Crystal & Symmetry & System & Method & Remark & Result & measured \\
\hline
MgAgScTe3 & Cm & - & HSE06 & - & frequency of the lowest Γ-point optical mode (negative values denote imaginary frequencies) 31.86 cm⁻¹ & - \\
ordered AlP0.75As0.25 & I-42m & under uniaxial strain of +2.4% in the [001] direction & HSE06 & - & theoretical Eg^dir 2.298 eV & - \\
GeO2 & P-3m1 & - & AFQMC & - & cohesion energy 4.869 eV/atom & GeO2 (phase not stated): cohesive energy = 340.9 kcal/mol (atomization energy per formula unit) \\
LaAlH6 & Fm-3m & - & evGW@r2SCAN & - & theoretical Eg^dir 6.125 eV & - \\
Pd2Cl5F3 & Cm & -1.2% biaxial strain in the (001) plane & r2SCAN & - & frequency of the lowest Γ-point optical mode (negative values denote imaginary frequencies) 64.65 cm⁻¹ & - \\
AsBi5 & Cm & - & rVV10 & - & volume 35.5 Å^3/atom & - \\
ZrMoSe4 & Pmmn & - & PBEsol & - & theoretical electronic band gap 0.00 eV & - \\
ZrTiPt2Si2 & P-4m2 & -1.5% biaxial strain in the (001) plane & PBEsol & - & theoretical electronic band gap 0.94 eV & - \\
Y6TeS12 & R-3 & - & r2SCAN & - & frequency of the lowest Γ-point optical mode (negative values denote imaginary frequencies) 74.88 cm⁻¹ & - \\
B3N2As & I-4m2 & at a pressure of 7.5 GPa & PBEsol & - & frequency of the lowest Γ-point optical mode (negative values denote imaginary frequencies) 253.5 cm⁻¹; isotropic average of the lattice thermal conductivity tensor at room temperature 147.9 W/m·K; in-plane (⊥ c) lattice thermal conductivity at room temperature 178.2 W/m·K; κl,avg (300 K, no isotope scattering) 154.7 W/m·K & - \\
Nb4B2SnTe & P-6m2 & -1.2% uniaxial strain along [11-20] & r2SCAN+SOC & - & volume 16.6 Å^3/atom & - \\
AuRh & P-6m2 & in the IrRh lattice & HSE06 & without LO-TO splitting & highest-frequency Γ mode without LO–TO splitting 243 cm⁻¹ & - \\